| Compound | Symmetry | Case | Functional | Result |
|---|---|---|---|---|
| BaPdAgCd | R3m | on the lattice of BaPdAgIn | HISS+SOC | DOS within ~0.2 eV of EF 0.408 states/eV per atom; Fermi velocity averaged over the Fermi surface 6.557 10⁵ m/s |
| Ti₄PdInC₂ | #187 | on the lattice of Ti4CuInC2 | HSE03 | DOS within ~0.2 eV of EF 0.574 states/eV per atom |